Calculated properties

crystal  system  functional  remark  Cu 2p3/2 binding energy (referenced to the Fermi level, calibrated to one measured line) [eV]  ΔE_B(Cu 2p3/2) relative to the substrate line [eV]  initial-state Cu 2p3/2 chemical shift referenced to the substrate signal [eV]  Cu 2p3/2 XPS shift due to final-state effects, measured from the substrate's own peak [eV]
uncovered (111) face of copper  surface Cu atom (bonded to 9 Cu, and to S of the adsorbate; 0.1 Å above the adsorbate-free surface's top heavy atom) beside intact adsorbed thiophene, adsorbed at an areal density of 1.14/nm²  r2SCAN ΔSCF on r2SCAN+rVV10 geometries  its lab check passed, but had no case like this  932.85  0.04  0.02  0.02